First-principles data

With HSE06 ΔSCF on r2SCAN+rVV10 geometries, we obtain for a surface Ti atom (bonded to 6 O; 1.4 Å below the adsorbate-free surface's top heavy atom) beside the adsorbed product of the step O-Ti(OEt)3* + H2O → O-Ti(OH)(OEt)2* + EtOH (earlier: Ti(OEt)4 monomer binds at O-H and loses OEt as EtOH) on hydroxylated anatase TiO2(001), with 4.7 terminal OH per nm² (coverage 0.78 per nm²) (remark: its lab check passed, but had no case like this; the real surface's full reconstruction is left out; its calibration, in a metal, may not carry over; the product may have lower forms; less sure for a transition metal in a compound) a Ti 2p3/2 core ionization energy (relative to the vacuum level of the surface with no adsorbate, calibrated using one experimental peak) of 463.35 eV.